We ran MACE-MPA-0+D3(BJ) (machine-learned potential) on HfGeSi2O8 (I-4m2) and found that its volume is 10.1 Å³ per atom.
When a (010)-oriented CoNiSi$_2$ surface (Pmn2$_1$) (film 10.4 angstroms in thickness) is calculated with DFT-PBE, the work function is 4.91 eV.
When a neutral molybdenum monovacancy (V$_{Mo}$) (site 2 of 2) in NbWMo$_2$Se$_8$ (Pmm2) (24-site supercell) is calculated with LAK, the density of states within about 0.4 eV of the Fermi level is 0.572 states/eV per atom.
We ran Stillinger-Weber (force field) on ZnCdHg$_8$S$_{10}$ (C222) and found that its volume is 24.6 Å³ per atom.
When a neutral N interstitial in TiRuIr2O8 (Cmm2) (24-atom cell, from the pure elements) is calculated with PET-OMAD-S (machine-learned potential), the formation energy is 3.66 eV.
When γ-zirconium monohydride (P4$_2$/mmc) is calculated with DFT-r2SCAN, the density of states within about 0.4 eV of the Fermi level is 0.495 states/eV per atom.
When a neutral selenium monovacancy (V$_{Se}$) in Pb$_5$S$_3$Se$_2$ (C2/m) (30-site supercell) is calculated with DFT-r2SCAN, the mean outward shift of the defect site's first shell of neighbours is -0.108 Å and the largest shift of a host atom is 0.118 Å.
We ran optB86b-vdW on a (001)-oriented RuNiGe$_2$ surface (P2$_1$) (film 14.2 angstroms in thickness) and found that its density of states within about 0.2 eV of the Fermi level is 0.537 states/eV per atom.
When a nanosheet of carbon (R$\bar{3}$m) (2-layer-thick film) is calculated with rev-vdW-DF2, the cleavage energy is 0.39 J/m².
We ran DFT-PBEsol on a neutral fluorine interstitial (F$_{i}$) in chromic fluoride (R$\bar{3}$c) (32-site supercell) and found that its largest shift of a host atom is 0.486 Å.
We ran r²SCAN+D3(BJ) on a (0001)-oriented LiMg$_2$ surface (P6$_3$/mmc) (film 22.7 angstroms in thickness) and found that its density of states within about 0.2 eV of the Fermi level is 0.420 states/eV per atom.
When Ag$_3$In$_2$BiO$_6$ (C2/m) is calculated with DFT-HSE06 (remark: doubtful: it includes the strain energy of another functional's geometry), the energy of mixing from AgInO2 and AgBiO2 in the R-3m structure is -3.309 meV/atom.
When Cl substituting for S in PbS (I4/mmm) (under -0.5% of biaxial strain in the (001) plane, 1 in 16) is calculated with DFT-PBE, the lattice constant a is 4.228 Å, the lattice constant c is 6.040 Å, the mean distance from the doped site to its 6 nearest neighbours is 3.121 Å and the change in volume per atom is 0.397 %.
When chalcopyrite MgSnP$_2$ is calculated with DFT-PBE, the lattice constant a is 5.935 Å and the lattice constant c is 11.60 Å.
We ran rev-vdW-DF2 on a sheet of Ti2Te2P (R-3m) (2 layers) and found that its work function is 5.13 eV.
When the (001) surface of FeB (Pnma) (5.9 Å film) is calculated with DFT-PBEsol, the mean distance to the nearest neighbour is 1.889 Å, the distance between the film's outermost nuclei is 4.883 Å and the shortest distance between two atoms is 1.678 Å.